Calculated properties

Task: estimate the harmonic transition-state theory on optB88-vdW//rev-vdW-DF2 result for SiH₃Cl(ads) → SiH₂Cl(ads) + H(ads) on Si-terminated RhSi(011), MnP structure with axes b < a < c, at an F precoverage of 10.1 nm⁻² (slab cell with a surface area of 1.58 nm²) (remark: the same calculation in rev-vdW-DF2 missed its lab check on clean surfaces' barriers; the layer has a lower arrangement that the search missed; the saddle has no imaginary mode on a rigid slab; the surface itself rearranges; counts from the reactant's rearranged layer; may include a further rebuilding of the surface; any barrier to entering the layer is left out; the saddle is mainly another motion than the bond's breaking).
Answer: log10 of the unblocked reaction probability per gas-surface encounter at 300 °C (no blocking by the layer) -0.1